Crystal; Symmetry; Method; Result
BiPt2Se3; P-3m1, #164; r2SCAN+rVV10; "electrons per atom (filled shells, Bi 6s) 1.9; band centre from the Fermi level (filled shells, Bi 6s) -11.01 eV; electrons per atom (filled shells, Bi 6p) 2.9; band centre from the Fermi level (filled shells, Bi 6p) -3.27 eV; electrons per atom (filled shells, Pt 5d) 8.7; band centre from the Fermi level (filled shells, Pt 5d) -3.99 eV"
ScNiRhIn; F-43m, #216; r2SCAN meta-GGA; "colour CIELAB (L*) 73; colour CIELAB (a*) 3; colour CIELAB (b*) 2; colour CIELAB (C*) 3"
Rb3Sc2Cl9; R-3c; r2SCAN+rVV10; "hole mass (in the ab plane) 1.8 m_e; hole mass (along c) 2.5 m_e"
VCoIr6; P4/mmm; r2SCAN meta-GGA; "states at Fermi level with spin-orbit coupling 0.83 per eV per atom; cohesive energy with spin-orbit coupling 6.20 eV/atom"